[r2SCAN+rVV10] Fm-3m Pt(111) on Pm-3m ZrIr3(111): work of separation per unit area = 5.19 J/m2, closest atomic contact across the interface = 2.72 angstrom, ΔΦ (film relative to the substrate) = 1.06 eV